DFT results

B2 CoAl (space group #221), (210) facet
functional: r²SCAN
specific surface energy: 2.67 J m⁻²

Li2Cu5Zn5 (space group P3m1)
functional: r2SCAN, for the best-conducting or the mean polarisation
remark: above a zero of ε1 at 2.79 eV that is too damped to count
first plasmon energy E_p (best-conducting or mean polarisation): 12.98 eV

SmMnGa (space group #62)
functional: r²SCAN
enthalpy of formation: -0.49 eV atom⁻¹

ScOI (space group #12)
functional: r2SCAN+rVV10
shear elastic modulus: 21 GPa
Young's modulus of elasticity: 52 GPa

Bi2ZrO4F2 (space group #14)
functional: AMSET (on r2SCAN's bands)
μ_n (photodiode): 18.4 cm²/Vs
photodiode hole mobility μ_h: 1.1 cm²/Vs

TiW3O8 (space group #6)
functional: r2SCAN+U
enthalpy of formation: -2.25 eV atom⁻¹

NaNbSiO5 (space group #14), (110) facet
functional: r2SCAN+rVV10
remark: perhaps lowered by a distortion
specific surface energy: 1.21 J m⁻²

Ti2CuZn (space group #225)
functional: r²SCAN
density: 6.24 g/cm3
energy relative to competing phases: 60 meV atom⁻¹
cohesive energy E_c: 3.82 eV atom⁻¹
density of states at the Fermi level: 0.79 per eV per atom

La2RuN3 (space group #71)
functional: r2SCAN+rVV10
shear elastic modulus: 87 GPa
Young's modulus of elasticity: 221 GPa

La4GeI5 (space group #12), (001) facet
functional: r2SCAN+rVV10
WF: 3.82 eV

Bi2Ge4Se7 (space group P-3)
functional: r2SCAN+D4
calculated energy gap: 0.00 eV

YScTe3Se (space group #2)
functional: r²SCAN
bulk modulus: 40 GPa